First-principles data

PBEsol+DMFT predicts that a Si-on-Al substitution (next to 6 Al, 4 Cu and 4 Rh) in RhCu₂Al₃ (P4/mmm) (on 1 of 12 sublattice sites) has a largest lasting moment of a d shell in the paramagnet of 0.065 μB and a largest instantaneous moment of a d shell of 1.083 μB.

PBEsol+DMFT gives KRhSe₂ (R3m) a largest lasting moment of a d shell in the paramagnet of 0.046 μB and a largest instantaneous moment of a d shell of 1.164 μB.

PBEsol+DMFT predicts that Cr4AuGeC2 (P-6m2) has a largest lasting moment of a d shell in the paramagnet of 0.474 μB, a largest instantaneous moment of a d shell of 2.005 μB and a mass enhancement of the quasiparticles of 1.374.

PBEsol+DMFT predicts that CsCr₅S₈ (C2/m) (remark: not the ground state) has a largest lasting moment of a d shell in the paramagnet of 3.081 μB and a largest instantaneous moment of a d shell of 3.300 μB.

PBEsol+DMFT predicts that CV₂ (P3̄m1) has a largest lasting moment of a d shell in the paramagnet of 0.104 μB and a largest instantaneous moment of a d shell of 1.770 μB.

PBEsol+DMFT predicts that the Ti₂W₃(0001) surface (R3̄m) (thickness t = 4.6 Å) has a largest lasting moment of a d shell in the paramagnet of 0.143 μB and a largest instantaneous moment of a d shell of 1.610 μB.

PBEsol+DMFT gives a Mo-on-Rh substitution (4-fold site) in MnRh₅Se₈ (I4̄m2) (on 1 of 10 sublattice sites) a largest lasting moment of a d shell in the paramagnet of 3.884 μB and a largest instantaneous moment of a d shell of 4.002 μB.

PBEsol+DMFT predicts that Pd₆NiCu (P4/mmm) has a largest lasting moment of a d shell in the paramagnet of 0.844 μB and a largest instantaneous moment of a d shell of 1.051 μB.

PBEsol+DMFT gives CuInCrS₄ (Imma) a largest lasting moment of a d shell in the paramagnet of 2.924 μB and a largest instantaneous moment of a d shell of 3.197 μB.

PBEsol+DMFT predicts that Ti₃CoS₆ (R3̄) has a largest lasting moment of a d shell in the paramagnet of 0.933 μB, a largest instantaneous moment of a d shell of 1.599 μB and a mass enhancement of the quasiparticles of 2.212.

PBEsol+DMFT gives a thin film exposing the (110) face of BaVS₃ (thickness ~11 Å, Te replacing the outermost S atoms) a largest lasting moment of a d shell in the paramagnet of 0.791 μB, a largest instantaneous moment of a d shell of 1.898 μB and a mass enhancement of the quasiparticles of 1.704.

PBEsol+DMFT gives LiRhGa2 (Fm-3m) a largest lasting moment of a d shell in the paramagnet of 0.053 μB and a largest instantaneous moment of a d shell of 1.132 μB.

PBEsol+DMFT gives the (100) surface of La2Fe2O3S2 (I4/mmm) (3.9 Å film) a largest lasting moment of a d shell in the paramagnet of 3.796 μB and a largest instantaneous moment of a d shell of 3.827 μB.

PBEsol+DMFT gives CoPdNi4B2 (Pm) a largest lasting moment of a d shell in the paramagnet of 0.764 μB, a largest instantaneous moment of a d shell of 1.585 μB and a mass enhancement of the quasiparticles of 1.828.

PBEsol+DMFT gives Sb substituting for S (site 2 of 3) in BeY3CrS7 (P63) (1 in 14) (remark: not the ground state) a largest lasting moment of a d shell in the paramagnet of 3.145 μB and a largest instantaneous moment of a d shell of 3.388 μB.

PBEsol+DMFT predicts that a Mn-on-vanadium substitution (next to 3 C and 3 N) in Zr₄V₂C₃N₃ (P3m1) (on 1 of 6 sublattice sites) has a largest lasting moment of a d shell in the paramagnet of 1.043 μB and a largest instantaneous moment of a d shell of 2.183 μB.